bare Cu(111) surface relative to amorphous SiO2 with 4.1 OH nm⁻², initial uptake of Hf(NO3)4 after the inhibitor acetylacetone (enol) (100 Pa; a full layer wherever it stays), under 10 Pa of precursor by transition-state theory on rev-vdW-DF2//r²SCAN+rVV10 (no better than guessing on published processes) (remark: this method missed its lab check on sticking probabilities; first steps on ideal surfaces, not a film's selectivity; one patch of a glass that a learned potential made; the slab has a lower form; this approach missed its lab check on selectivity; uptake on Cu(111) may be too high) => log10 of the ratio of the uptake rate on Cu(111) to that on SiO2 at 150 °C 4.7, log10 of the ratio of the uptake rate on Cu(111) to that on SiO2 at 250 °C 5.0, log10 of the ratio of the uptake rate on Cu(111) to that on SiO2 at 350 °C 5.2